DFT results

| Formula | Symmetry | Case | Functional | Remark | Result | experiment |
|---|---|---|---|---|---|---|
| hexagonal PrAg2Zn3 | P6/mmm | (11-21)-oriented surface | r²SCAN | on (11−21), next to Pr and Zn | r2SCAN dissociative adsorption energy of CH4 (adjacent fragments) 0.17 eV | - |
| tetragonal K2TeCl4 | I4/mmm | - | r2SCAN+rVV10 | - | bulk modulus B_0 16 GPa | - |
| rhombohedral HgGa4Sb4Te | R3m | (11-20)-oriented surface | band alignment in G0W0 (on r2SCAN's bands) | - | IP (G0W0) 5.20 eV; electron affinity χ at the G_0W_0 level 4.74 eV; conduction-band margin for H₂ generation at pH 7 from one-shot GW -0.72 eV; O₂/H₂O redox energy at pH 7 relative to the G0W0 quasiparticle VBM -0.05 eV; min(HER margin, OER margin) at pH = 7 (G0W0, lowest-energy facet) -0.72 eV | - |
| Ba4Ga6O13 | Iba2 | - | HSE06 | - | volume 15.8 Å^3/atom | - |
| orthorhombic thallium(I) metavanadate | Pbcm | (130)-oriented surface | r2SCAN+rVV10 | - | surface energy γ 0.41 J/m^2 | - |
| monoclinic zirconium oxide | P21/c | (110)-oriented surface | r²SCAN | - | surface energy γ 1.46 J/m^2 | ZrO2 (monoclinic, P21/c): mean surface energy 3.4 J/m² (surface enthalpy, anhydrous surface, averaged over facets, calorimetry on nanoparticles) |
| rhombohedral discandium carbide | R-3m | (10-17)-oriented surface | r²SCAN | - | WF 3.08 eV | - |
| 3R-silver cobaltite | - | NM calculation | r²SCAN | - | density 7.59 g/cm^3; E_coh per atom 4.32 eV atom⁻¹ | - |
| monoclinic Na6GaAs3 | P21/c | (10-2)-oriented surface | r2SCAN+rVV10 | - | surface energy γ 0.45 J/m^2 | - |
| Li2Mn5F12 | P21/c | - | r2SCAN+U | - | E_f -2.98 eV atom⁻¹ | - |
| BaPd3Ga2 | P6/mmm | (20-21) surface | r²SCAN | - | WF 3.33 eV | - |
| wollastonite (monocalcium silicate) | P-1 | - | r²SCAN | - | degree of elongation of the equilibrium particle shape 1.14; flatness of the minimum-surface-energy crystal shape 1.58; fraction of the Wulff shape covered by the predominant {hkl} family 32 %; mean specific surface energy of the Wulff polyhedron 1.05 J/m^2; E_f of a 5 nm nanoparticle -3.156 eV atom⁻¹; ECS sphericity 0.868 | - |